Simulation summary

InGaZnO₄ in a low-density amorphous state at 4.75 g/cm³, In atom (bonded to 5 O and 1 H; to 6 O without the defect; 1.88 Å from the defect) at an O vacancy holding two H (charge 0; as two H on metals; the missing O was bonded to 1 In and 3 Zn; nearest metals Zn at 1.9 Å, In at 2.0 Å, Zn at 2.1 Å, Zn at 2.9 Å and Zn at 3.1 Å); r2SCAN (remark: not checked against measurements; a learned potential made the glass; with the core hole its sign may differ); initial-state In 1s binding-energy shift (relative to its element's mean in the defect-free film): 0.38 eV; initial-state In 1s binding-energy shift (relative to the same atom without the defect): 0.10 eV